PBE predicts that HfZrTiN3 (space group P3m1) (-1.5% biaxial strain in the (0001) plane) has a density of states within about 0.2 eV of the Fermi level of 0.350 states/eV per atom, an energy relative to the unstrained cell of 7.136 meV/atom and a mean in-plane stress, positive in tension of -6.911 GPa.
PBEsol0 gives cubic perovskite YAlO3 a calculated smallest direct gap of 5.711 eV.
PBEsol gives ordered InP0.75As0.25 (space group R-3m) an energy of formation of -0.03 eV/atom.
LDA predicts that ordered Al0.5In0.5Sb (space group P-4m2) (remark: without LO-TO splitting) has a top optical phonon of 313 cm-1.
r2SCAN gives Heusler MnNi2Si a density of states within about 0.2 eV of the Fermi level of 0.518 states/eV per atom, a mean Fermi velocity of 5.194 10⁵ m/s, a spin polarisation near the Fermi level of -25.46 % and a largest spin moment on one atom of 3.677 μB.
PBEsol predicts that Sr2MgSn2O7 (space group P-421m) has a calculated band gap of 2.28 eV.
LDA gives CrSSe (space group P3m1) (-1.5% biaxial strain in the (0001) plane) a density of states within about 0.2 eV of the Fermi level of 0.595 states/eV per atom, a mean Fermi velocity of 3.068 10⁵ m/s, a spin polarisation near the Fermi level of 80.98 % and a largest spin moment on one atom of 2.234 μB.
PBEsol predicts that hcp Ni (+3% biaxial strain in the (0001) plane, other dimensions held) (remark: without LO-TO splitting) has a top optical phonon of 277 cm-1.